tetragonal Pb2MnHgO4 (No. 123) by PBE (remark: doubtful: the gap is so narrow that the bands may be inverted) -> conduction-band effective mass 0.43 m₀
orthorhombic ZnSiN2, P = 10 GPa by HSE06@PBE -> calculated bandgap energy 5.28 eV